optB88-vdW//rev-vdW-DF2 run on CH3O adsorbed on Rh(211) precovered with 1.7 (EtCp) per nm², 1.78 nm² cell (remark: the same calculation in rev-vdW-DF2 missed its lab check on clean surfaces; the clean surface's cell may differ in width) finished: ΔΔE_ads vs. clean surface (positive = weaker binding) = -0.01 eV
rev-vdW-DF2 run on atomic H adsorbed on Ir(111) precovered with 2.5 hfac per nm², 1.61 nm² cell, hfac: hexafluoroacetylacetonate (remark: this method missed its lab check on clean surfaces; the clean surface's cell may differ in width) finished: ΔΔE_ads vs. clean surface (positive = weaker binding) = 0.04 eV
r2SCAN+rVV10//rev-vdW-DF2 run on (CH3)3CNH2 adsorbed on Mo(110) with a precoverage of 10.7 CO nm⁻², cell cross-section 1.12 nm^2 (remark: the same calculation in rev-vdW-DF2 missed its lab check on clean surfaces; it binds differently on the clean surface) finished: ΔΔE_ads vs. clean surface (positive = weaker binding) = 1.09 eV
r2SCAN+rVV10//rev-vdW-DF2 run on TiCpCl3 adsorbed on Si-terminated C54-TiSi2(111) precovered with 3.3 (Cp) per nm², 1.82 nm² cell (remark: the same calculation in rev-vdW-DF2 missed its lab check on clean surfaces; the clean surface's cell may differ in width) finished: ΔΔE_ads vs. clean surface (positive = weaker binding) = -0.07 eV
r2SCAN+rVV10//rev-vdW-DF2 run on NH2NH adsorbed on Ru(0001) precovered with 1.3 chd per nm², 1.59 nm² cell, chd: 1,3-cyclohexadiene (remark: the same calculation in rev-vdW-DF2 missed its lab check on clean surfaces; the search may have missed a lower arrangement of the layer; the clean surface's cell may differ in width) finished: ΔΔE_ads vs. clean surface (positive = weaker binding) = 0.27 eV
optB88-vdW//rev-vdW-DF2 run on Ni(dmap)2 adsorbed on Ni/Si-terminated NiSi(111) precovered with 5.2 Cl per nm², 1.54 nm² cell, dmap: 1-dimethylamino-2-propoxide (remark: the same calculation in rev-vdW-DF2 missed its lab check on clean surfaces; the layer rearranges into a higher form than its reference, and a lower one may exist; an adsorbed state may be short-lived; the search may have missed a lower arrangement of the layer) finished: ΔΔE_ads vs. clean surface (positive = weaker binding) = 1.90 eV
r2SCAN+rVV10//rev-vdW-DF2 run on SiH4/CoSi(100) adsorption system (Co/Si-terminated, precovered with 13.7 Si atoms nm⁻²), cell cross-section 1.17 nm^2 (remark: the same calculation in rev-vdW-DF2 missed its lab check on clean surfaces; it may split as it lands; the slab's lower magnetic state isn't used; it binds differently on the clean surface) finished: ΔΔE_ads vs. clean surface (positive = weaker binding) = 1.06 eV
rev-vdW-DF2 run on MoOCl4 on Si-terminated tetragonal MoSi2(112) with 6.5 preadsorbed Cl atoms per nm², cell cross-section 1.24 nm^2 (remark: this method missed its lab check on clean surfaces; the surface itself rearranges; the layer rearranges into a higher form than its reference, and a lower one may exist; an adsorbed state may be short-lived; it may split as it lands; may include a further rebuilding of the surface; it binds differently on the clean surface) finished: ΔΔE_ads vs. clean surface (positive = weaker binding) = 1.79 eV